When an N atom (bonded to 3 Si, and to Mo of the surface) of intact adsorbed trisilylamine on clean Mo(110) surface (at a coverage of 0.89/nm²) is calculated with PBEsol ΔSCF on r²SCAN+rVV10 geometries (remark: not checked against measurements; partly dissociated, with a bond stretched by over 18%; at best metastable, as a reacted form is lower), the N 1s binding energy shift relative to N bonded to 3 Si in gas-phase SiH3(NSi2H6), with the work function of the adsorbate-free surface added is -1.69 eV.

When an N atom (in a molecule with no bond to the surface; bonded to 2 C and Si; accepting an H bond from O) of intact adsorbed SiMe3(NEt2) on a-SiO2 functionalized with OH at 4.1 groups/nm² (at a coverage of 0.69/nm²) is calculated with r²SCAN ΔSCF on r²SCAN+rVV10 geometries (remark: not checked against measurements; one small patch, and a learned potential made the glass; the surface is metastable, as it has a lower form; at best metastable, as a reacted form is lower), the core-level N 1s binding-energy shift (relative to N bonded to 2 C and Si in gaseous SiMe3(NEt2)) is 0.93 eV, the initial-state part of the N 1s shift (relative to N bonded to 2 C and Si in gaseous SiMe3(NEt2)) is 1.66 eV and the final-state (screening) part of the N 1s shift (relative to N bonded to 2 C and Si in gaseous SiMe3(NEt2)) is -0.73 eV.

When a nitrogen-for-oxygen substitution neighboring an aluminum-for-hafnium substitution (NO–AlHf) in m-hafnium dioxide (charge +2, on the O site with 3 Hf at 2.04 to 2.14 Å, atom: N with 2 O at 1.43 to 1.47 Å, 1 Al at 1.89 Å and 1 Hf at 2.43 Å, part of the defect) is calculated with PBEsol ΔSCF on r²SCAN geometries (remark: such values missed their lab check), the N 1s core-level binding energy shift relative to substitutional N on the O site in charge state -1 is 5.80 eV.

We ran PBEsol ΔSCF on r²SCAN geometries on an oxygen-for-nitrogen substitution (ON) in β-trisilicon tetranitride (P63/m) (charge +1, on the N site with 3 Si at 1.73 Å, atom: N with 3 Si at 1.71 to 1.75 Å, 2.8 Å from the defect) (remark: such values missed their lab check) and found that its N 1s XPS chemical shift vs. the equivalent site in the defect-free crystal is 0.74 eV and its N 1s XPS chemical shift vs. the mean of all nitrogen sites in the defect-free crystal is 0.83 eV.

We ran r²SCAN ΔSCF on r²SCAN+rVV10 geometries on an N atom (in C8H25MoN4; bonded to 2 C and Mo; N-C 1.45 Å, N-Mo 1.97 Å; one of 2 alike) of reacted Mo(NMe2)4 (turned into C8H25MoN4 (with H from the slab, on Ru)) on Ru(0001)-(1×1)-H with H in all fcc hollows (at a coverage of 0.99/nm²) (remark: not checked against measurements; other products may be lower) and found that its core-level N 1s binding-energy shift (relative to N bonded to 2 C and Mo in gaseous Mo(NMe2)4, after adding the adsorbate-free surface's work function) is 0.19 eV, its initial-state part of the N 1s shift (relative to N bonded to 2 C and Mo in gaseous Mo(NMe2)4, after adding the adsorbate-free surface's work function) is 2.34 eV and its final-state (screening) part of the N 1s shift (relative to N bonded to 2 C and Mo in gaseous Mo(NMe2)4, after adding the adsorbate-free surface's work function) is -2.15 eV.

We ran HSE06 ΔSCF on r²SCAN geometries on an antimony-for-nitrogen substitution (SbN) in wurtzite aluminium nitride (charge 0, atom: N with 5 Al at 1.93 to 2.40 Å, 4.8 Å from the defect) (remark: such values missed their lab check) and found that its N 1s BE shift vs. pristine crystal is 0.44 eV.

We ran r²SCAN ΔSCF on W on Ga's site in wurtzite GaN (P63mc) (charge +3, atom: N with 1 W at 1.88 Å and 3 Ga at 2.08 Å, 1.9 Å from the defect) (remark: such values missed their lab check; less sure, as charge may have moved towards the hole) and found that its N 1s BE shift vs. pristine crystal is 2.13 eV and its final-state term of the N 1s CLS (referenced to the defect-free bulk) is -0.22 eV.

When an N atom (bonded to 2 C and Sn; N-C 1.44 to 1.46 Å, N-Sn 2.06 Å; one of 2 alike) of intact adsorbed Sn(NMe2)4 on unpassivated silicon (100) in the p(2×2) tilted-dimer structure (at a coverage of 0.85/nm²) is calculated with PBEsol ΔSCF on r²SCAN+rVV10 geometries (remark: not checked against measurements; at best metastable, as a reacted form is lower), the N 1s binding energy shift with respect to N bound to 2 C and one Sn in gas-phase TDMASn is -0.39 eV.

When an N atom (bonded to 1 H at 1.01 Å and 2 Si at 1.69 Å; 1.5 Å into the amorphous Si3N4 from the interface) in a stack of Si3N4 on GaN(1-100) is calculated with HSE06 ΔSCF (remark: atoms' shifts narrowly missed their lab check; one small model of the interface; includes this model's interface dipole), the E_B − ⟨E_B⟩ for N 1s (average taken inside the GaN) is -0.22 eV.

We ran HSE06 ΔSCF on r²SCAN+rVV10 geometries on an N atom (in C2H6N; bonded to 2 C, and to Zr of the surface) of reacted Zr(NMe2)4 (split into C6H18N3Zr (on O and Zr) and C2H6N (on Zr)) on bare monoclinic ZrO2(-111) (coverage 0.75 per nm²) (remark: not checked against measurements; other products may be lower) and found that its ΔBE(N 1s) relative to N bound to 2 C and Zr in Zr(NMe2)4(g) is -0.69 eV.

When an N atom (bonded to 1 H at 1.01 Å and 2 Si at 1.71 to 1.75 Å; 5.1 Å from the defect's centre; 2.9 Å into the amorphous Si3N4 from the interface) at an N vacancy (charge 0; spin moment 1 μB; 5.8 Å into the amorphous Si3N4 from the interface) in a stack of SiO2/Si3N4 is calculated with PBEsol ΔSCF on HSE06 geometries (remark: atoms' shifts narrowly missed their lab check; one small model of the interface; the mean of any spin-split line; atoms move off their sites), the N 1s binding energy shift with respect to the same atom without the defect is 0.10 eV.